First-principles data

Compound	Symmetry	Theory	States at the Fermi level [per eV per atom]
Mg3Zn	Cmcm	r2SCAN	0.34
La5Sn3	P63/mcm	r2SCAN	0.57
Y3Zr	P-6m2	r2SCAN	0.77
Hf4Co2In5	P2/m	r2SCAN	0.28